DFT results

With HSE06, we obtain for NbCo2Ge2 (space group I4/mmm) a θD from the mean sound velocity of 440.8 K.
With HISS, we obtain for Lu2YFr3S6 (space group C2/m) a polycrystalline longitudinal sound velocity of 3.733 km s⁻¹, a transverse sound velocity vt of the polycrystalline aggregate of 2.168 km s⁻¹ and a θD from the mean sound velocity of 233.6 K.
With r2SCAN+rVV10, we obtain for In-site Sn in GaInSc2N4 (space group R3m) (1 in 4) a computed largest gap near EF of 1.194 eV and a computed E_LUMO − E_HOMO of 0.000 eV.
Calculations on BiSc7Te2Se2 (space group P1) (far pair) with PBEsol yield a minimum Bi–Bi separation of 4.197 Å.